crystal, system, functional, result
gaseous 4-MeOC6H4NH2⁺, "doublet, cation of: 4-methoxyaniline", ωB97X-D3(BJ), net Hirshfeld charge on the CH3 fragment 0.24 e; Hirshfeld spin population of the NH2 fragment 0.25; lowest Hirshfeld spin population on one C atom that bears no H 0.14; highest Hirshfeld spin population on one C atom that bears no H 0.19; lowest Hirshfeld spin population among the CH groups 0.03; highest Hirshfeld spin population on one CH group 0.12
gaseous MeNO2⁻, "doublet, anion of: nitromethane", ωB97X-D3(BJ), net Hirshfeld charge on the CH3 fragment -0.07 e; Hirshfeld charge on N -0.02 e; partial charge per O atom (Hirshfeld) -0.46 e; Hirshfeld spin population of the CH3 fragment 0.09; spin population (Hirshfeld) of the nitrogen atom 0.41; per-atom O Hirshfeld spin population 0.25
gaseous SMe⁺, "triplet, cation of: methanethiyl radical", ωB97X-D3(BJ), net Hirshfeld charge on the CH3 fragment 0.35 e; Hirshfeld charge on S 0.65 e; Hirshfeld spin population of the CH3 fragment 0.27; spin population (Hirshfeld) of the sulfur atom 1.73
gaseous MeNO2⁺, "doublet, cation of: nitromethane", ωB97X-D3(BJ), net Hirshfeld charge on the CH3 fragment 0.42 e; Hirshfeld charge on N 0.30 e; lowest Hirshfeld partial charge on any O atom 0.07 e; highest net charge on an individual oxygen atom from Hirshfeld population analysis 0.21 e; Hirshfeld spin population of the CH3 fragment 0.05; spin population (Hirshfeld) of the nitrogen atom 0.04
gaseous CH3CHF2⁺, "doublet, cation of: 1,1-difluoroethane", ωB97X-D3(BJ), net Hirshfeld charge on the CH3 fragment 0.43 e; net Hirshfeld charge on the CH fragment 0.44 e; partial charge per F atom (Hirshfeld) 0.06 e; Hirshfeld spin population of the CH3 fragment 0.45; Hirshfeld spin population of the CH fragment 0.31; per-atom F Hirshfeld spin population 0.12